Computed values

## Mo(110) with 0.9 O per nm² on its terrace, etch step *MoO + *O → MoO2(g) (the Mo is an adatom, and takes O from the terrace), 1.12 nm² cell
r²SCAN+rVV10 results
remark: not checked against measurements; other bonds change too
ΔE_rxn before desorption of the products: 0.12 eV

## amorphous Si3N4 with 4.3 NH2 and 4.3 NH per nm², reaction PH3 → PH2* + H* (with the H going to the surface's N, opening one of the surface's Si-N bonds), 1.16 nm² cell
r²SCAN+rVV10 results
remark: not checked against measurements; its edge-sharing tetrahedra may be unusually reactive; one patch of a glass that a learned potential made; the slab has a lower form
ΔE_r for forming the adsorbed products from the non-interacting reactants, with the surface annealed: -0.02 eV

## otherwise H-saturated Si(001)(2×1), reaction Cl* + H* → HCl(g) (recombinative desorption) at neighbouring atoms of two dimers in one row (Si-Cl and Ge-H), A = 2.36 nm² per surface cell
HSE06-D3(BJ)//r²SCAN+rVV10 with a CCSD(T) cluster correction results
remark: not checked against measurements
energy of reaction to the adsorbed products (desorption not included): 2.75 eV

## bond scission of adsorbed RuH(PF3) that gives RuH* and PF3* on the Al-terminated (100) surface of RuAl
RPBE//rev-vdW-DF2 results
remark: this method puts whole depositions too far uphill; an adsorbate has partly split
ΔE_rxn (species adsorbed separately): 0.42 eV